Ca3Hf2PbO9 (P-3m1, No. 164) by TM => average electron effective mass 0.43 m₀
ordered Cs0.5Rb1.5Te (P-4m2, No. 115) by vdW-DF => formation energy from the elements -1.2 eV per atom
In2Al4P3As3 (P3m1, No. 156), +2% isotropic strain within the (0001) plane by PET-OMAD-S (machine-learned potential) => min. optical phonon freq. at Γ (imag. as negative) 34.80 1/cm
IrCu2Al (F-43m, No. 216) by MS-PBEl => cell volume per atom 13 Å³ per atom
Sr3Ga3Ge2SbO14 (P321, No. 150), +3% isotropic strain within the (0001) plane by r2SCAN => a-axis lattice constant 8.632 angstrom, lattice constant c 5.012 angstrom, theoretical density 4.945 g/cc, average distance from each atom to its closest neighbor 1.899 angstrom, shortest Ga nearest-neighbour distance 1.835 angstrom, maximum distance from Ga to its first-shell neighbors 1.882 angstrom
WMoRu4Rh2 (Amm2) by LDA => density of electronic states g(E) within roughly 0.2 eV on either side of the Fermi level 0.641 states/eV per atom
Rb2PdCdHgCl8 (Cm, No. 8) by r²SCAN+D3(BJ)-ATM => cell volume per atom 27 Å³ per atom
ordered Zn0.25Cd0.75Te0.75Se0.25 (R3m, No. 160) by r2SCAN => average electron effective mass 0.10 m₀
L10 MnNi (P4/mmm, No. 123) by PBEsol+SOC => density of electronic states g(E) within roughly 0.4 eV on either side of the Fermi level 1.003 states/eV per atom, highest spin magnetic moment among all atomic sites 3.166 μB, maximum on-site orbital magnetic moment (absolute value) 0.018 μB
Hg2Cu3S5 (R3m, No. 160) by r2SCAN => formation energy from the elements -0.2 eV per atom
La3FeSb (P4mm, No. 99) by r²SCAN-L => formation energy from the elements -0.5 eV per atom
In2Al2P3As (R3m) by PBEsol => calculated minimum direct band gap 0.948 eV
Zr3S5Se (Cm, No. 8) by r²SCAN+D3(BJ) => formation energy from the elements -1.8 eV per atom
WFe3Si2 (P4/mmm, No. 123), -0.75% uniaxial deformation along [100] by HSE12 => calculated bandgap energy 0.0 eV
Ga7AlS8 (P3m1), +1% uniaxial strain along [11-20] by PBEsol+D3 => cell volume per atom 21 Å³ per atom
AgCuZnGeTe4 (I-4, No. 82), -0.75% isotropic strain within the (001) plane by r2SCAN => min. optical phonon freq. at Γ (imag. as negative) 41.26 1/cm